Computed values

β-phase Si3N4(0001) with 6.0 NH2 and 6.0 NH per square nanometre and AlCl3 adsorbed on it, not dissociated, surface concentration 0.67E14 cm-2 | rev-vdW-DF2//r2SCAN+rVV10 (remark: not checked against measurements; counts from the monomer, though the vapour can be largely dimers) | E_ads (negative for stable adsorption) -2.18 eV
SiCl2/fluorinated α-Al2O3(0001) (15.3 bridging F nm⁻²), not dissociated, surface concentration 0.73E14 cm-2 | RPBE-D3//r2SCAN+rVV10 (remark: not checked against measurements) | E_ads (negative for stable adsorption) -0.31 eV
SOCl2 on hydroxylated monoclinic ZrO2(-111) with 4.5 bridging OH per nm², not dissociated, surface concentration 0.75E14 cm-2 | ωB97M-V//r2SCAN+rVV10 (remark: not checked against measurements; at best metastable, as a reacted form is lower in r2SCAN+rVV10) | E_ads (negative for stable adsorption) -0.98 eV
α-cristobalite SiO2(101) with 4.9 F per nm² and adsorbed SiCl4, not dissociated, surface concentration 0.61E14 cm-2 | HSE06-D3//r2SCAN+rVV10 (remark: not checked against measurements) | E_ads (negative for stable adsorption) -0.43 eV
TaCl4* on Si-terminated TaSi2(10-12) | r2SCAN+rVV10//rev-vdW-DF2 (remark: the same calculation in rev-vdW-DF2 missed its lab check; some starts fell apart, so it may be short-lived) | adsorption energy (negative values indicate binding) -2.52 eV | formation energy, ΔE_form, using solid Ta, HCl gas and H2 gas as references -5.07 eV
O3 adsorbate on the (010) face of fluorinated β-Ga2O3, 2.9 terminal F/nm² and 8.7 bridging F/nm², not dissociated, surface concentration 0.73E14 cm-2 | RPBE-D3//r2SCAN+rVV10 (remark: not checked against measurements; the surface is metastable, as it has a lower form) | E_ads (negative for stable adsorption) -0.41 eV
AlF3 on the (111) surface of rhodium | optB88-vdW//rev-vdW-DF2 (remark: the same calculation in rev-vdW-DF2 missed its lab check) | adsorption energy (negative values indicate binding) -1.32 eV | formation energy, ΔE_form, using solid Al, HF gas and H2 gas as references -5.39 eV
adsorbed BF3 on fluorinated monoclinic-phase HfO2(001) with a bridging F density of 7.6 nm⁻², not dissociated, surface concentration 0.95E14 cm-2 | rev-vdW-DF2//r2SCAN+rVV10 (remark: not checked against measurements; one of several forms of this termination; the surface is metastable, as it has a lower form) | E_ads (negative for stable adsorption) -1.16 eV
H2 adsorbed on bare RuAl(110), coverage 1.00 per nm², intact | rev-vdW-DF2 (remark: the same calculation in r2SCAN+rVV10 missed its lab check; partly dissociated, with a bond stretched by over 18%) | E_ads (negative for stable adsorption) -0.78 eV
NiCp(NO) adsorbed on Ni/Si-terminated NiSi(010) (axes b < a < c) | r2SCAN+rVV10//rev-vdW-DF2 (remark: the same calculation in rev-vdW-DF2 missed its lab check) | adsorption energy (negative values indicate binding) -3.32 eV | formation energy E_f with respect to solid nickel and gaseous CH4, NH3, H2O and H2 7.07 eV
MoO2Cl2 on the 2×1 reconstructed Si(100) surface terminated by one Cl per dimer atom, not dissociated, surface concentration 0.85E14 cm-2 | RPA+rSE@PBEsol//r2SCAN+rVV10 (remark: not checked against measurements; at best metastable, as a reacted form is lower in r2SCAN+rVV10) | E_ads (negative for stable adsorption) -0.33 eV
surface-bound Al(CH3CH(CH3)O)Cl2 on the (110) facet of gamma-phase TiAl terminated by aluminum atoms | optB88-vdW//rev-vdW-DF2 (remark: the same calculation in rev-vdW-DF2 missed its lab check) | adsorption energy (negative values indicate binding) -2.67 eV | formation energy E_f with respect to solid aluminum and gaseous CH4, H2O, HCl and H2 -3.69 eV
H(ads) on bare Mo(110), atomic adsorption, coverage of 0.89 nm⁻² | rev-vdW-DF2 (remark: the same calculation in r2SCAN+rVV10 missed its lab check) | E_ads (negative for stable adsorption) -3.14 eV | adsorption energy relative to ½ H2 -0.71 eV
GeCl2/Cu(111), clean surface, not dissociated, surface concentration 1.14E14 cm-2 | vdW-DF2 (remark: the same calculation in r2SCAN+rVV10 missed its lab check; at best metastable, as a reacted form is lower in r2SCAN+rVV10) | E_ads (negative for stable adsorption) -0.90 eV
HfCl4 on GaN(10-10) with every top Ga capped by one NH2 and every top N capped by one H, not dissociated, surface concentration 1.01E14 cm-2 | rev-vdW-DF2//r2SCAN+rVV10 (remark: not checked against measurements) | E_ads (negative for stable adsorption) -2.06 eV
atomic O adsorbed on InP(100)-(2×2), ending in P dimers with one H each, coverage of 0.72 nm⁻² | r2SCAN+rVV10 (remark: not checked against measurements; a bond of the surface opens) | E_ads (negative for stable adsorption) -5.42 eV | adsorption energy relative to ½ O2 -2.59 eV
SiCl(CH3)3 on the (111) surface of iridium | rev-vdW-DF2 (remark: this method missed its lab check) | adsorption energy (negative values indicate binding) -0.63 eV | formation energy relative to CH4(g), SiH4(g), HCl(g) and H2(g) -0.97 eV
Mo(PF3)6 adsorbed on Si-terminated tetragonal MoSi2(112) precovered with 15.7 Si per nm², 1.65 nm² cell | optB88-vdW//rev-vdW-DF2 (remark: the same calculation in rev-vdW-DF2 missed its lab check on clean surfaces; the surface itself rearranges; the layer rearranges into a lower form than its reference; the search may have missed a lower arrangement of the layer; the layer is metastable) | adsorption energy (negative values indicate binding) -1.52 eV | shift in adsorption energy vs. the clean surface (positive if weaker) -0.79 eV
Ta(NtBu)(NEt2)3 adsorbed on Ru(0001), with a full layer of H in fcc hollows, not dissociated, surface concentration 0.63E14 cm-2 | vdW-DF2 (remark: not checked against measurements; at best metastable, as a reacted form is lower in r2SCAN+rVV10) | E_ads (negative for stable adsorption) -0.97 eV
ZrCp(NMe2)3 adsorbed on bare Ti(0001), not dissociated, surface concentration 0.84E14 cm-2 | r2SCAN+rVV10 (remark: this method missed its lab check; the slab's magnetism is unchecked; the slab's magnetism is probably much exaggerated; at best metastable, as a reacted form is lower in r2SCAN+rVV10) | E_ads (negative for stable adsorption) -3.18 eV
CoCp2 adsorbed on bare rutile SnO2(110), coverage 0.78 per nm², intact | r2SCAN+rVV10 (remark: not checked against measurements; a self-trapped state could be lower; the gap nearly closes, so it's sensitive to the cell and method; depends on the slab's thickness) | E_ads (negative for stable adsorption) -2.34 eV
HfCp2Cl2 adsorbed on bare Cu2O(111), not dissociated, surface concentration 0.81E14 cm-2 | HSE06-D3//r2SCAN+rVV10 (remark: not checked against measurements; partly dissociated, with a bond stretched by over 18%) | E_ads (negative for stable adsorption) -3.35 eV
H2* on Si-terminated CoSi2(111) | r2SCAN+rVV10//rev-vdW-DF2 (remark: the same calculation in rev-vdW-DF2 missed its lab check) | adsorption energy (negative values indicate binding) -0.04 eV
AlI* on Al/Ir-terminated IrAl(110) | RPBE//rev-vdW-DF2 (remark: the same calculation in rev-vdW-DF2 missed its lab check) | adsorption energy (negative values indicate binding) -3.00 eV | formation energy, ΔE_form, using solid Al, HI gas and H2 gas as references -2.60 eV